Computed values

[DFT-r2SCAN] w-AlN, nearest-neighbor Zn_{Al}–Ca_{Al} pair: ε(+/0) − Ev = -0.02 eV, ε(0/−) − Ev = 0.48 eV, ε(−/2−) − Ev = 1.56 eV
[DFT-HSE06] rhombohedral Ca3MnNiO6 (02-21) [R-3c], outermost layer O (out of CaNiO2), subsurface O and Ca, from the bulk band edges: ionization energy = 6.13 eV
[DFT-HSE06] rhombohedral B6GaO18ScSr6 (31-42) [R-3], outermost layer 2 O, subsurface Sr2B3O4, from the bulk band edges: electron affinity = 0.11 eV
[r2SCAN+rVV10] chalcopyrite GeMgSb2, hole self-trapping (remark: no self-trapped carrier was found): energy gain upon self-trapping = 0.00 eV
[DFT-r2SCAN] perovskite LaNiO3 (10-14) [R-3c], outermost layer O, subsurface LaNiO: mean in-plane tensile surface stress = 1.0 N/m
[DD-RSH-CAM] monoclinic O5Ta2 [Cm], V_{O}, position 2a, x/a = 0.32, y/b = 0, z/c = 0.16 (remark: further charges may be stable): ε(2+/0) − Ev = 4.64 eV, Ec − ε(2+/0) = 1.13 eV
[DFT-r2SCAN] diamond cubic Si, nearest-neighbor Te_{Si}–Bi_{Si} pair: metastable ε(3+/2+) − Ev = -0.09 eV, metastable ε(2+/+) − Ev = -0.11 eV
[r2SCAN with HSE06 band edges] Zn2OS [I-42d], N on S's site: ε(2+/+) − Ev = 0.55 eV, Ec − ε(2+/+) = 2.01 eV, ε(+/0) − Ev = 0.62 eV, Ec − ε(+/0) = 1.94 eV, ε(0/−) − Ev = 0.96 eV, Ec − ε(0/−) = 1.59 eV
[r2SCAN with HSE06 band edges] monoclinic CdCu2GeS2Te2 [C2], S_{Te}, defect formation energy minimized over growth conditions: formation energy (EF = Eg/2) = 0.17 eV
[DFT-HSE06] monoclinic AgCaSbTe3 [P2_1/m], V_{Ag}: ε(0/−) − Ev = 0.00 eV, Ec − ε(0/−) = 1.22 eV
[r2SCAN+rVV10] monoclinic CrMnS4 [P2/m]: exfoliation energy = 25.9 meV Å⁻², energy of exfoliation = 85 meV atom⁻¹, Fermi-level DOS of the isolated layer = 0.38 per eV per atom, work function W of the 2D sheet = 6.37 eV, net magnetic moment of the monolayer = 5.15 μB per formula unit
[r2SCAN with HSE06 band edges] cubic La2O3, Zr_{La}, position 8a, x/a = 0, y/b = 0, z/c = 0: number of unpaired electrons (q = +1) = 0.00, number of unpaired electrons (q = 0) = 1
[r2SCAN with HSE06 band edges] triclinic ordered Hf0.75Zr0.25O2 [P1], Al_{Hf}, position 1a, x/a = 0, y/b = 0, z/c = 0 (remark: further charges may be stable): ε(+/−) − Ev = 1.09 eV, Ec − ε(+/−) = 4.69 eV
[r2SCAN+rVV10 with HSE06 band edges] In2Se3 [Cc], Zn on In's site, site 4a at 0.03 0.26 0.5 (remark: further charges may be stable): zero-phonon line energy E_ZPL for capture of an electron by the defect with charge 0 = 1.26 eV
[DFT-HSE06] Cu3P4S3Br3 [Pnma], O on Br's site, site 8d at 0.2 0.05 0.84: ε(0/−) − Ev = 1.18 eV, Ec − ε(0/−) = 1.52 eV
[DFT-r2SCAN] Ca3Mg3In2Ga [P-62m], (10-10) surface, ending in Ca over In: E_surf = 0.88 J/m2
[DFT-r2SCAN] eta-Mn3N2 [I4/mmm], germanium dissolved at low concentration (remark: it replaces Mn; with a chemical potential of -0.29 eV for the replaced atom): solution enthalpy referenced to the pure solute element = 2.04 eV
[r2SCAN+rVV10] orthorhombic NiC6N2H4Br2 (100) [Pmc2_1], outermost layer half a plane of Br, subsurface NiC6N2H4, from the bulk band edges: electron affinity = 4.63 eV
[DFT-r2SCAN] rhombohedral NOZr6 (0001) [R-3], outermost layer O, subsurface 3 Zr: E_vac − EF = 3.83 eV
[DFT-r2SCAN] SrW0.25Cr0.75O4 [I41/a], random alloy: ΔEf = -2.62 eV atom⁻¹
[HSE06 on a learned potential's paths] SrHfO3 [Pnma], O migration by the vacancy mechanism, charge: -2, path: the easiest: activation barrier for hopping = 0.65 eV
[r2SCAN with HSE06 band edges] tetragonal BeCN2 [I-42d], P_{N}, chemical potential limit: equilibrium with host decomposition phases (remark: further charges may be stable): formation energy (EF = Eg/2) = 6.17 eV
[DFT-HSE06] Mg0.75Zn0.25V2O4 [I4_1/a], randomly substituted solid solution: calculated electronic band gap = 2.79 eV
[r2SCAN+rVV10 with HSE06 band edges] YSc2In3Se6 [C2/m], In vacancy, site 4h at 0 0.16 0.5, in the growth that favours it most (remark: Its formation energy is below zero at every Fermi level, so either the crystal takes up this defect in bulk, or a competing phase that would limit it isn't listed): energy of formation for net charge 0 with the electron chemical potential at the VBM = -0.20 eV, energy of formation for net charge -1 with the electron chemical potential at the VBM = -0.20 eV